Calculated properties

Al3Sc (Pm-3m), randomly placed Si atoms on Al sites, 5.8 per 100 lattice sites, or 8% of the Al sites by PBEsol -> crystal density 3.13 g/cm^3, ΔV/V_0 vs. the defect-free crystal with equal site count (uncertainty ≥ 0.5 percentage points) -1.4 %
Al7BN8 (Cm), interstitial Pd, chemically ordered alloy, elemental reservoirs (Δμ_i = 0 for all species) by rev-vdW-DF2 with HSE06 band edges (remark: a lower state may be missing; not checked against measurements) -> ΔH_f (E_F = E_VBM + E_g/2) 3.40 eV, q minimizing the formation energy E_f(q) at E_F = E_g/2 above the VBM 0.00 e
wurtzite GaN, Mo at the Ga position, charge +2, spin 1/2, about Cs symmetry, nucleus: Ga with 4 N at 1.91 to 2.02 Å, 3.25 Å from the atom with the most spin, mean of 2 alike by DD-PBE0 on HSE06 geometries (remark: the isotropic part lacks core polarization) -> ⁶⁹Ga isotropic hyperfine coupling 63.1 MHz, b(⁶⁹Ga) (axial hf term, A∥ = a + 2b) 4.75 MHz
bond cleavage in CH3OH* yielding CH2OH* and H* on the (211) facet of Rh after preadsorption of 1.7 C5H4Et per nm², lateral cell area: 1.78 nm² by RPBE//rev-vdW-DF2 (remark: any barrier to entering the layer is left out) -> energy of the activated complex relative to the reactant in the gas phase 0.71 eV
β-Si3N4(0001) with 6.0 NH2 and 6.0 NH per nm², reaction N-SiH(NMe2)2* + NH2 → N-SiH(NMe2)(NMeCH2)* + NH3 (hydrogen abstraction by a radical; following N-H* + SiH(NMe2)3 → N-SiH(NMe2)2* + HNMe2; the grafted Si is bonded to one NH of the surface), 1.50 nm² cell by HSE06-D3(BJ)//r²SCAN+rVV10 (remark: not checked against measurements; no other adsorption site was searched) -> reactant adsorption energy (negative if bound) -0.07 eV
amorphous Al2O3 with 7.2 OH per nm², Si atom (bonded to 3 O and C) of intact adsorbed SiPh(OMe)3, coverage 0.45 per nm² by PBEsol ΔSCF on r²SCAN+rVV10 geometries (remark: its lab check passed, but had no case like this; one small patch, and a learned potential made the glass; the surface is metastable, as it has a lower form) -> Si 2p3/2 binding energy (referenced to the vacuum level of the adsorbate-free surface, calibrated to one measured line) 107.66 eV
α-phase Ga2O3 (space group R-3c) with 3.12% of the Ga atoms replaced by Sb (1.3×10²¹ cm⁻³), periodically repeated neutral dopants, lattice constants fixed at the undoped r2SCAN values, no SOC by LAK on r²SCAN geometries (remark: not checked against measurements) -> average energy of the Sb p states in the conduction band above the VB edge 6.87 eV, bottom of the Sb p level in the conduction band (above the valence band edge) 6.56 eV, Sb p level top in the CB, measured from the VBM 7.15 eV, percentage filling of the Sb-p level within the conduction band 0.0 %, share on Sb of the Sb p level in the conduction band 30 %
amorphous Ga-Zn-O with Ga:Zn = 1:5, Zn atom (bonded to 4 O; 2.60 Å from the defect) at an O vacancy (charge 0; the missing O was bonded to 2 Ga and 1 Zn; nearest metals Ga at 1.3 Å, Ga at 1.5 Å, Zn at 2.6 Å, Zn at 3.1 Å and Zn at 3.1 Å) by HSE06 on r²SCAN geometries (remark: such values missed their lab check; a learned potential made the glass) -> ⁶⁷Zn C_Q -20.4 MHz
orthorhombic Sb2Se3 (Pnma), interstitial Cr by r²SCAN+rVV10 -> closest chromium–selenium distance, charge state +3 2.49 Å, closest chromium–selenium distance, charge state +2 2.51 Å, closest chromium–selenium distance, charge state -1 2.41 Å, closest chromium–selenium distance, charge state -3 2.41 Å
diamond (Fd-3m) with Ga on 1.56% of the C sites (2.8×10²¹ cm⁻³), periodic array of neutral dopants, at the undoped r2SCAN lattice, no spin-orbit coupling by TASK on r²SCAN geometries (remark: not checked against measurements; its carriers are neither clearly free nor bound) -> ΔE_C on doping (host-core aligned) 0.093 eV, Bloch character retained by the conduction band edge 92 %, Ga character of the CBM 2.5 %
Hf(NH)F2* → HfF2* + NH* on Hf/N-terminated HfN(100) by harmonic transition-state theory on rev-vdW-DF2 (remark: this method missed its lab check on barriers) -> log10 k_f(200 °C) in s⁻¹ -8.8, log10 k_f(300 °C) in s⁻¹ -5.0, log10 k_f(400 °C) in s⁻¹ -2.4, log10 of the reverse rate constant in s⁻¹ at 300 °C, per site at unit coverages 7.7
Si2N2O (Cmc21), Al on Si's site next to F on O's site, charge 0, C1 symmetry, atom: the defect's Al, with 3 N and 1 F as neighbours by PBEsol at r²SCAN's lattice -> Einstein wavenumber ν̃_E in the stiffest direction with the remaining atoms held fixed 570 cm⁻¹
Mo3Al (Pm-3n), P at a vacancy trap on the Al sublattice by RPBE on rescaled r²SCAN geometries (remark: not checked against measurements) -> log₁₀ c_v for 50% P trapping at 100 °C (c_v in vacancies per host atom) -99.3, log₁₀ c_v for 50% P trapping at 400 °C (c_v in vacancies per host atom) -55.1, log₁₀ c_v for 50% P trapping at 800 °C (c_v in vacancies per host atom) -34.6
Si-H bond cleavage in Si(OSiH3)2(SiH3)-H (cluster model of Si native oxide) by aqueous HF2⁻, associative pathway, 3 additional explicit waters, etchant concentration 1 mol/L by r²SCAN-D4/SMD//B3LYP-D4 (remark: this method missed its lab check; the change with temperature is unreliable) -> lg(k/s⁻¹) per bond from Eyring theory at 80 °C and c(etchant) = 1 mol/L 4.1
N-on-O substitution close to the Al2O3/GaN(0001) heterointerface, in a-Al2O3, 1.1 Å from interface 1 with the Ga face (0001) of GaN, bonded to 2 Al and 1 Ga by TASK (remark: one site in one model; one charge is only metastable; the glass itself may hold the carrier; includes a wider rearrangement of the stack; its depth differs with its charge; the same calculation in HSE06 missed its lab check) -> +2/0 CTL relative to the GaN VBM -0.81 eV
the reaction RuF* + H* → Ru* + HF* on Al/Ru-terminated RuAl(110) by RPBE//rev-vdW-DF2 (remark: the saddle is only one stage's, and another may be higher; DFT didn't follow the whole path) -> activation energy relative to the separately adsorbed reactants 1.73 eV